According to PBEsol, Mo2CoNiSi2 (No. 166) (biaxial ε∥ = +2%, (0001) plane) has a lattice parameter along the a axis of 4.054 Å, a c lattice constant of 18.32 Å, a ρ_calc of 6.988 g/cm3, an average nearest-neighbor distance of 2.346 Å, a shortest center-to-vertex distance in the Co coordination polyhedron of 2.362 Å and a longest Co–X distance (X = first-shell neighbor) of 2.449 Å. According to EAM (force field), CoCu2Ni (No. 65) has a frequency of the lowest Γ-point optical mode (negative values denote imaginary frequencies) of 120.2 cm⁻¹. According to GFN1-xTB (tight binding), ordered Sn0.125Si0.375Ge0.5 (No. 115) has an atomic volume of 24 Å³ per atom. At the PET-OMat-S (machine-learned potential) level, europous carbonate (No. 160) (under an applied pressure of 3 GPa) shows an atomic volume of 13 Å³ per atom. At the LDA level, NaCuS (No. 129) (+3% (001) biaxial strain, out-of-plane dimension fixed) (remark: doubtful: the gap is so narrow that the bands may be inverted) shows an effective mass of electrons of 0.08 mₑ. According to PBEsol, ZrTa2TiSi4 (No. 47) (under an applied pressure of 6 GPa) has a lattice parameter along the a axis of 3.585 Å, a unit-cell parameter b of 4.484 Å, a c lattice constant of 7.487 Å, a ρ_calc of 8.461 g/cm3, an average nearest-neighbor distance of 2.570 Å and a shortest center-to-vertex distance in the Ta coordination polyhedron of 2.571 Å. At the PBEsol level, ordered In0.8Al0.2As (No. 8) shows an atomic volume of 27 Å³ per atom. At the r2SCAN level, ordered InP0.5Sb0.5 (No. 115) shows an atomic volume of 30 Å³ per atom. According to WC, a 2D sheet of ordered MoSe0.5Te1.5 (uniaxial strain of +1% parallel to the shortest primitive vector) (remark: doubtful) has an electron affinity χ of 4.0 eV. At the r2SCAN level, Na2CuMnF7 (No. 74) shows a maximum site-projected spin moment of 3.770 Bohr magnetons. According to AM05, Mo3ReS8 (Pmm2) (+3% uniaxial strain along [100]) (remark: doubtful) has a DOS within ~0.4 eV of EF of 0.269 states/eV per atom. According to SCAN, HfZrCN (No. 10) (initial symmetry P2/m, configuration 1) has a DOS within ~0.2 eV of EF of 0.237 states/eV per atom. At the PBE level, Ba2PbHfO6 (No. 123) shows an atomic volume of 16 Å³ per atom. According to PBE, a 2D sheet of Ge2MoCrTe6 (+0.5% in-plane uniaxial strain perpendicular to the shortest lattice vector) has a maximum site-projected spin moment of 2.926 Bohr magnetons, an elastic strain energy of 0.103 meV per atom and a uniaxial membrane stress (negative in compression) of 0.247 N/m. According to PBE, Pb2CdTe3 (No. 164) has a lattice parameter along the a axis of 4.546 Å, a c lattice constant of 11.09 Å, a ρ_calc of 7.609 g/cm3 and an average nearest-neighbor distance of 3.177 Å. According to optB88-vdW, ditantalum pentoxide (No. 25) ([001], [100] shear strain component = +1.5%) has an effective mass of electrons of 0.57 mₑ.